r²SCAN+rVV10 run on (001)-oriented polar orthorhombic Hf0.5Zr0.5O2 (space group Pca2_1) between short-circuited titanium-terminated TiN(111) electrodes, 8 cation planes thick, ordered alloy, rock-salt TiN strained to fit the film, abrupt single-domain model, polarization counted from cubic fluorite, polarized from bottom to top, with one added H atom in the bottom electrode, one per 79 Å², neutral cell (remark: not checked against measurements; the film became distorted at an interface) finished: formation energy of the added H (relative to H2 at 0 K, uncorrected) = 1.97 eV, number of electrons that the defect gives the bottom electrode's own atoms (Bader) = -0.32, number of electrons that the defect gives the top electrode's own atoms (Bader) = -0.16, Bader charge of the added H = -0.40 e, depth of the added H past the electrode's first metal plane = 2.58 Å